Simulation summary

Q: What does r2SCAN molecular dynamics give for one impact of a neutral 15 eV Ar atom on Si0.5Ge0.5(100)-2×1 passivated with one chlorine atom per dimer atom (normal-incidence trajectory, lateral offset 0.53 Å from Cl (2.0 Å above top) and 1.22 Å from Ge (at top), T = 0 K, depths from the top host atom (positive into the slab)) (remark: one trajectory, not a mean)?
A: The ΔE_pot at 1.3 fs is -0.01 eV, the ΔE_pot at 8.9 fs is 0.06 eV, the ΔE_pot at 16.6 fs is 0.91 eV, the ΔE_pot at 25 fs is 5.30 eV, the ΔE_pot at 29.2 fs is 7.64 eV and the ΔE_pot at 41.7 fs is 7.99 eV.

Q: What does r2SCAN molecular dynamics give for the recoil ejection of TiH from the surface of initially bare TiN(100), then modified (added H: 8.4 per nm²) (kick along the outward normal to the group TiH as a whole, which has 4 Ti-N and 1 Ti-H bonds to the surface and whose Ti lies 2.78 Å below the highest atom, 0.71 nm² cell at 0 K, one trajectory after a recoil of 8.8 eV)?
A: The ΔE_pot at 108.99 fs is 7.33 eV, the ΔE_pot at 138.99 fs is 7.43 eV, the ΔE_pot at 174.99 fs is 7.50 eV and the ΔE_pot at 216.99 fs is 7.56 eV.

Q: What does r2SCAN molecular dynamics give for one impact of a neutral 50 eV Ar atom on hydrogen-terminated silicon (100) in the 2×1 reconstruction (one H at each end of every dimer) (incident at 55° from the normal, on a line that passes 1.07 Å from H 1.4 Å above the top and 1.85 Å from Si at the top, slab at 0 K, depths below the host's highest atom, negative above it) (remark: one trajectory, not a mean)?
A: The ΔE_pot at 184.9 fs is 25.36 eV, the ΔE_pot at 225.1 fs is 22.90 eV and the ΔE_pot at 346.2 fs is 20.46 eV.

Q: What does r2SCAN molecular dynamics give for the recoil ejection of Ge from the surface of bare germanium (100) with p(2×2) dimer buckling (θ = 50° from the outward normal, φ random over open azimuths, highest atom Ge with 3 Ge-Ge surface bonds, E_R = 11.08 eV, 1.28 nm² cell, T = 0 K, one trajectory)?
A: The ΔE_pot at 14.84 fs is 1.24 eV, the ΔE_pot at 31.52 fs is 3.10 eV, the ΔE_pot at 52.01 fs is 4.14 eV, the ΔE_pot at 73.75 fs is 4.65 eV, the ΔE_pot at 100.67 fs is 4.75 eV and the ΔE_pot at 127.54 fs is 4.64 eV.

Task: estimate the r2SCAN molecular dynamics result for the recoil ejection of Cl from the surface of bare a-HfO2 modified by 2:1 Cl-for-O replacement (0.8/nm²) (PKA: Cl with 2 Cl–Hf bonds to the surface, depth from topmost atom: 0.44 Å, E_PKA = 7.342 eV, direction: outward normal, cell: 1.19 nm², temperature: 0 K, one trajectory) (remark: the fragment may still share charge with the slab where its flight was stopped; a learned potential made the glass).
Answer: ΔE_pot at 8.53 fs 0.65 eV, ΔE_pot at 17.82 fs 1.72 eV, ΔE_pot at 26.27 fs 2.53 eV, ΔE_pot at 37.38 fs 3.35 eV, ΔE_pot at 49.59 fs 3.96 eV and ΔE_pot at 62.9 fs 4.46 eV

Task: estimate the r2SCAN molecular dynamics result for the recoil ejection of CuN from the surface of N/Cu(111) at a coverage of 4.6 atoms/nm² (collective kick of the CuN unit (shared ligands in) along the surface normal, outward, 8 Cu–Cu, 1 Cu–N and 3 N–Cu bonds to the surface, Cu at −0.27 Å relative to the highest atom, 0.66 nm² cell, 0 K, one 8.228 eV trajectory).
Answer: ΔE_pot at 148.95 fs 6.27 eV, ΔE_pot at 174.22 fs 6.29 eV and ΔE_pot at 177.02 fs 6.25 eV

Q: What does r2SCAN molecular dynamics give for the recoil ejection of F from the surface of F/Al(100) at a coverage of 18.9 atoms/nm² (PKA: F with 1 F–Al bond to the surface, depth from topmost atom: 0.01 Å, E_PKA = 9.075 eV, direction: outward normal, cell: 1.27 nm², temperature: 0 K, one trajectory)?
A: The ΔE_pot at 5.75 fs is 1.28 eV, the ΔE_pot at 12.21 fs is 3.05 eV, the ΔE_pot at 18.4 fs is 4.25 eV, the ΔE_pot at 27.13 fs is 5.43 eV, the ΔE_pot at 37.36 fs is 6.21 eV and the ΔE_pot at 50.8 fs is 6.56 eV.